Calculations on LaLuP2 in P4/mmm with WC yield a density of states N(E) averaged over approximately E$_{F}$ ± 0.2 eV of 0.116 states/eV per atom.

With PBEsol, we obtain for Cd$_{3}$PbSe$_{4}$ in Pm$\bar{3}$m a v$_{t}$ (polycrystal) of 1.953 km/s and a Debye temperature derived from elastic moduli of 226.0 K.

With OFR2, we obtain for Ta2HfSiC4 in P3m1 a volume per atom of 13.6 Å^3/atom.

With LAK, we obtain for GeSi$_{6}$Sn in R3m (remark: doubtful: it includes the strain energy of another functional's geometry) a ΔE$_{f}$ of 0.11 eV/atom.

With r2SCAN-L, we obtain for Ge$_{3}$Si in P$\bar{4}$m2 (+3% uniaxial strain parallel to [001]) a strain energy per atom of 8.118 meV/atom and a stress along the uniaxial loading direction (positive for tension) of 3.058 GPa.

With PBEsol, we obtain for Co$_{2}$SiTi in Fm$\bar{3}$m a density of states N(E) averaged over approximately E$_{F}$ ± 0.2 eV of 0.456 states/eV per atom, a Fermi velocity averaged over the Fermi surface of 2.469 10⁵ m/s, a spin polarization around the Fermi energy of 18.08 % and a maximum local spin moment of 0.987 μ_B.

With LDA, we obtain for Al$_{5}$AsSb$_{4}$ in Imm2 (remark: doubtful: it includes the strain energy of another functional's geometry) a ΔE$_{f}$ of -0.19 eV/atom.

Calculations on barium hexafluorostannate in R$\bar{3}$m (+2% uniaxial strain parallel to [11$\bar{2}$0]) with r2SCAN+SOC yield a theoretical VBM–CBM gap of 6.11 eV.

Calculations on Ag$_{2}$BiCl$_{6}$In in R3 with PBEsol yield a low-frequency dielectric constant of 17.0.

Calculations on VRhCo4 in F-43m with LDA (remark: doubtful) yield a density of states N(E) averaged over approximately E$_{F}$ ± 0.2 eV of 1.703 states/eV per atom, a spin polarization around the Fermi energy of -56.85 % and a maximum local spin moment of 1.396 μ_B.

With r2SCAN, we obtain for Ir$_{2}$Pt in P$\bar{3}$m1 a volume per atom of 14.6 Å^3/atom.

With r2SCAN, we obtain for Mo$_{5}$NbW$_{2}$ in P$\bar{4}$m2 a mass per unit volume of 12.03 g/cm^3, a ⟨d$_{NN}$⟩ of 2.599 Å, a lattice constant a of 5.063 Å, a cell parameter along the c axis of 5.063 Å, an average distance from Nb to its 14 nearest neighbors of 2.943 Å and an average distance from Mo to its 14 nearest neighbors of 2.942 Å.

With SCAN, we obtain for SSeZn$_{2}$ in P$\bar{4}$m2 (at 1.5 GPa) (remark: doubtful: the cell isn't fully relaxed) a volume per atom of 20.5 Å^3/atom.

Calculations on Mo2GaC MAX phase in P63/mmc (+1% uniaxial strain along [1-100]) with HSE06 yield a density of states N(E) averaged over approximately E$_{F}$ ± 0.2 eV of 0.443 states/eV per atom, a strain energy per atom of 0.994 meV/atom and a stress along the uniaxial loading direction (positive for tension) of 1.966 GPa.

Calculations on FrHNi in Cmcm with r2SCAN+rVV10 yield a density of states N(E) averaged over approximately E$_{F}$ ± 0.2 eV of 0.343 states/eV per atom.

Calculations on calcium nitride hydride in R3m with DD-RSH-CAM yield a theoretical VBM–CBM gap of 3.57 eV.